Computed values

LaTi2Ir3 (space group P4/mmm) / HISS / lowest zone-centre optic mode frequency (negative when imaginary): 79.16 cm^-1
YPd3Ga4 (space group P4/mmm) / DFT-PBEsol / lowest zone-centre optic mode frequency (negative when imaginary): 63.48 cm^-1